DFT results

Q: What does r2SCAN+rVV10 give for the (201) face of Cs2Ge2Te5 [No. 198] (remark: perhaps lowered by a distortion)?
A: The γ_surf is 0.23 J m⁻².

Q: What does DFT (r2SCAN) give for the (111) surface of CsTiBO4 [F-43m] (remark: may be polar)?
A: The γ_surf is 0.54 J m⁻².

Task: estimate the DFT (r2SCAN) result for the (01-13) face of Y2InBi3 [No. 164] (remark: perhaps lowered by a distortion).
Answer: γ_surf 0.39 J m⁻²

Q: What does DFT (r2SCAN) give for the (310) face of VO2F [No. 9] (remark: may be polar)?
A: The γ_surf is 0.45 J m⁻².

Task: estimate the r2SCAN+rVV10 result for the (230) face of Na2CdSnS4 [No. 31].
Answer: γ_surf 0.33 J m⁻²

Q: What does DFT (r2SCAN) give for the (112) surface of Mg2CdAs2 [I41/acd]?
A: The γ_surf is 0.49 J m⁻².

Q: What does DFT (r2SCAN) give for the (10-17) face of La2IrTe [No. 166]?
A: The γ_surf is 0.69 J m⁻².

Q: What does DFT (r2SCAN) give for the (10-14) face of O3-NaTiO2 [No. 166]?
A: The γ_surf is 0.82 J m⁻².

Q: What does r2SCAN+rVV10 give for the (021) face of ordered Sn0.5Ge0.5Se0.5S0.5 [No. 31]?
A: The γ_surf is 0.36 J m⁻².

Q: What does DFT (r2SCAN) give for the (001) face of SrIr2As2 [No. 139]?
A: The γ_surf is 0.63 J m⁻².

Task: estimate the DFT (r2SCAN) result for the (110) face of ZnCoRhO4 [No. 74] (spin polarization neglected) (remark: may be polar).
Answer: γ_surf 2.08 J m⁻²

Task: estimate the r2SCAN+rVV10 result for the (110) face of ZnBeTe2 [No. 33].
Answer: γ_surf 0.47 J m⁻²

Q: What does DFT (r2SCAN) give for the (01-12) face of Mn3Ni5Sn4 [No. 164] (remark: perhaps lowered by a distortion)?
A: The γ_surf is 1.12 J m⁻².

Task: estimate the DFT (r2SCAN) result for the (11-2) face of ordered SiTe0.5S1.5 [No. 5].
Answer: γ_surf 0.56 J m⁻²

Task: estimate the DFT (r2SCAN) result for the (010) face of RuSb2S [No. 14] (remark: may be polar).
Answer: γ_surf 0.67 J m⁻²

Q: What does DFT (r2SCAN) give for the (211) face of Ni2CrWO8 [No. 51]?
A: The γ_surf is 0.57 J m⁻².